Simulation summary

When Sn_In–Zn_Ga in InGaZnO₄ (P2/m) (Ga and Zn ordered in rows, charge 0, on the In site with 6 O at 2.17 to 2.23 Å, atom: O with 1 Zn at 2.07 Å, 1 Sn at 2.09 Å and 2 In at 2.21 Å, 2.1 Å from the defect) is calculated with r2SCAN ΔSCF (remark: such values missed their lab check), the oxygen 1s core-electron binding energy minus its value at the same site in the defect-free lattice is 0.08 eV, the O 1s binding energy minus its site-averaged value in the defect-free lattice is -0.02 eV, the initial-state contribution to the O 1s core-level shift relative to the same site in the perfect crystal is 0.12 eV and the screening contribution to the O 1s binding-energy shift with respect to the corresponding site in the pristine crystal is -0.04 eV.